Computed values

* Ca2PdPt2 (space group C2/c): r²SCAN mean Bader charge (Ca) 1.40 e, mean Bader charge (Pd) -0.62 e, mean Bader charge (Pt) -1.09 e